First-principles data

Task: estimate the RPBE on r2SCAN+rVV10 geometries result for a short-circuited Mo(110)/Hf₀.₅Zr₀.₅O₂(001)/Mo(110) capacitor with a polar Pca2_1 film (8 cation planes thick, ordered alloy, bcc Mo strained to fit the film, abrupt single-domain model, polarization counted from cubic fluorite, with 1/6 O removed for each outermost cation at its top interface) (remark: not checked against measurements).
Answer: Δ[(φn,top + φn,bottom)/2] between polarization states (up − down) 0.02 eV and [E(P↑) − E(P↓)]/A -0.01 J/m^2

Q: What does ωB97M-V//ωB97X-D3(BJ) give for gaseous GeH(OH)3 (name: trihydroxygermane) (remark: not checked against measurements; the ion is at best metastable)?
A: The adiabatic EA is -0.29 eV and the E(neutral) − E(anion) at the anion's equilibrium geometry is 1.57 eV.

Task: estimate the RPBE//rev-vdW-DF2 result for the reaction Ru(C6H6)(chd)* + O* → Ru(C6H6)* + cyclo[CH(O)CH2CH2CHCHCH]* on Ru(10-15) (chd: 1,3-cyclohexadiene) (remark: this method puts whole depositions too far uphill).
Answer: reaction energy with each species adsorbed separately -0.97 eV

Task: estimate the DFT-r2SCAN result for an In atom (with a share of the trapped electrons; neighbours O at 2.09, 2.14, 2.26 and 2.62 Å; nearest metal Ga at 2.63 Å; 2.09 Å from the defect) at an O vacancy holding one H (charge -1; as H on metal; the missing O was bonded to 2 In, 1 Ga and 1 Zn; nearest metals In at 2.1 Å, Zn at 2.1 Å, Ga at 2.1 Å, In at 2.2 Å and Zn at 3.3 Å) in amorphous In-Ga-Zn oxide (In:Ga:Zn = 2:1:3) (remark: such values missed their lab check, which had only other elements; a learned potential made the glass; metals trap two of the electrons, and in HSE06 such forms are almost never as stable as charge +1; includes a lasting rearrangement of the glass; the sign means little, as η is near 1).
Answer: C_Q (e²qQ/h) of ¹¹⁵In -318 MHz and electric field gradient asymmetry parameter 0.95

Q: What does PBEsol on HSE06 geometries give for Nb_Si in low quartz (SiO₂) (charge -1, spin 1, about C2 symmetry, nucleus: Nb with 4 O at 1.97 to 2.02 Å, part of the defect and with the most spin) (remark: transition-metal guests' couplings missed their lab check; much of the isotropic part may be the PAW potential's error; the PAW potential put a test molecule's isotropic part far off; the orbital term is left out, and may be large)?
A: The isotropic HFCC of niobium-93 is 154 MHz.

Task: estimate the DLPNO-CCSD(T)/CBS//B3LYP-D4 plus ωB97M-V/SMD solvation result for silicon–hydrogen bond scission in SiHF₂-H on reaction with OH⁻ under aqueous conditions (microsolvated by 3 extra waters, 1 mol/L etchant, associative route, not the most favorable path found) (remark: this method missed its lab check; rough, as a constrained structure stands in for a saddle).
Answer: Δ‡G at 25 °C (greatest increase from the reactants or any preceding local minimum) 93.6 kJ/mol

Q: What does DFT-r2SCAN give for a Zn atom (neighbours O at 1.95, 1.98 and 1.99 Å; nearest metal Zn at 2.65 Å; 2.04 Å from the defect) at an O vacancy holding one H (charge 0; as H on metal; the missing O was bonded to 1 In and 3 Zn; nearest metals Zn at 2.0 Å, Zn at 2.2 Å, Zn at 2.3 Å, In at 2.4 Å and Zn at 2.7 Å) in amorphous oxide of In and Zn in the atomic ratio 1:2 (remark: not checked against measurements; a learned potential made the glass; it may ionize in a larger cell; the isotropic part lacks core polarization; this form is never the stable one in HSE06)?
A: The isotropic HFCC of ⁶⁷Zn is 234 MHz, the smallest-magnitude principal component of the zinc-67 hyperfine interaction is 222 MHz, the ⁶⁷Zn hyperfine principal value (intermediate in magnitude) is 226 MHz and the largest-magnitude principal value of the ⁶⁷Zn hyperfine tensor is 254 MHz.

Q: What does DFT (LDA) give for Dy-doped tetragonal (P42/nmc) ZrO₂ with Dy on 18.8% of cation sites and compensating vacancies on 4.69% of O sites (fully relaxed, single Zr₂₆Dy₆O₆₁ SQS) (remark: not checked against measurements; the tetragonal cell is distorted, and is tetragonal only on average; nearer to cubic than to tetragonal)?
A: The one third of the trace of the optical dielectric tensor is 5.33.